Task: estimate the r²SCAN result for Sr2Cu3InSn4 intermetallic [P-4m2].
Answer: electrons per atom (filled shells, Sn 5s) 1.5, band centre from the Fermi level (filled shells, Sn 5s) -7.44 eV, electrons per atom (filled shells, Sn 5p) 3.3 and band centre from the Fermi level (filled shells, Sn 5p) -2.71 eV

Task: estimate the r²SCAN result for the lanthanum bismuth oxide La5Bi2O12 [C2/m].
Answer: electrons per atom (filled shells, La 5d) 1.1, band centre from the Fermi level (filled shells, La 5d) -3.55 eV, electrons per atom (filled shells, La 4f) 0.2, band centre from the Fermi level (filled shells, La 4f) -2.80 eV, electrons per atom (filled shells, Bi 6s) 1.2 and band centre from the Fermi level (filled shells, Bi 6s) -10.32 eV

Q: What does r²SCAN give for BaAs2O6 [P63/mcm]?
A: The electrons per atom (filled shells, Ba 5p) is 5.9, the band centre from the valence band top (filled shells, Ba 5p) is -9.65 eV, the electrons per atom (filled shells, As 4s) is 0.7, the band centre from the valence band top (filled shells, As 4s) is -9.07 eV, the electrons per atom (filled shells, As 4p) is 1.2 and the band centre from the valence band top (filled shells, As 4p) is -4.86 eV.

Task: estimate the r²SCAN result for Li8RhO6 [R-3].
Answer: electrons per atom (filled shells, Rh 4d) 7.0, band centre from the valence band top (filled shells, Rh 4d) -3.36 eV, electrons per atom (filled shells, O 2p) 5.3 and band centre from the valence band top (filled shells, O 2p) -2.94 eV

Q: What does r²SCAN give for the hafnium titanium antimonide HfTi3Sb2 [I4mm]?
A: The electrons per atom (filled shells, Sb 5p) is 3.7 and the band centre from the Fermi level (filled shells, Sb 5p) is -3.97 eV.

Task: estimate the r2SCAN+rVV10 result for C10H9ClN4OS [P-1].
Answer: electrons per atom (filled shells, C 2p) 2.7, band centre from the valence band top (filled shells, C 2p) -5.03 eV, electrons per atom (filled shells, H 1s) 0.6, band centre from the valence band top (filled shells, H 1s) -6.14 eV, electrons per atom (filled shells, O 2p) 4.7 and band centre from the valence band top (filled shells, O 2p) -3.74 eV

Q: What does r2SCAN+rVV10 give for SrYbCd2Bi4 intermetallic [I4mm]?
A: The electrons per atom (filled shells, Yb 5d) is 1.9, the electrons per atom (filled shells, Yb 4f) is 13.8, the band centre from the Fermi level (filled shells, Yb 4f) is -0.26 eV, the electrons per atom (filled shells, Cd 4d) is 10, the band centre from the Fermi level (filled shells, Cd 4d) is -9.52 eV and the electrons per atom (filled shells, Bi 6s) is 1.8.

Task: estimate the r²SCAN result for the potassium radium uranium oxide K4RaU3O12 [R-3m].
Answer: electrons per atom (filled shells, O 2p) 4.6 and band centre from the valence band top (filled shells, O 2p) -2.03 eV

Q: What does r2SCAN+rVV10 give for BeSnSb2 [I-42d]?
A: The electrons per atom (filled shells, Sn 5s) is 1.4, the band centre from the valence band top (filled shells, Sn 5s) is -7.96 eV, the electrons per atom (filled shells, Sn 5p) is 2.5, the electrons per atom (filled shells, Sb 5s) is 1.4, the band centre from the valence band top (filled shells, Sb 5s) is -9.73 eV and the electrons per atom (filled shells, Sb 5p) is 3.3.

Q: What does r²SCAN give for ZrRhPdIn intermetallic [F-43m]?
A: The electrons per atom (filled shells, In 5s) is 1.1, the band centre from the Fermi level (filled shells, In 5s) is -6.59 eV, the electrons per atom (filled shells, In 5p) is 2.3 and the band centre from the Fermi level (filled shells, In 5p) is -3.24 eV.

Task: estimate the r²SCAN result for the hafnium titanium oxide Hf3TiO8 [I-42m].
Answer: electrons per atom (filled shells, Hf 5d) 1.6, band centre from the valence band top (filled shells, Hf 5d) -3.40 eV, electrons per atom (filled shells, Ti 3d) 2.0, band centre from the valence band top (filled shells, Ti 3d) -3.00 eV, electrons per atom (filled shells, O 2p) 4.9 and band centre from the valence band top (filled shells, O 2p) -2.39 eV

Task: estimate the r2SCAN+U result for gamma-lithium iron dioxide.
Answer: electrons per atom (filled shells, Fe 3d) 5.7, band centre from the valence band top (filled shells, Fe 3d) -5.60 eV, electrons per atom (filled shells, O 2p) 5.3 and band centre from the valence band top (filled shells, O 2p) -2.68 eV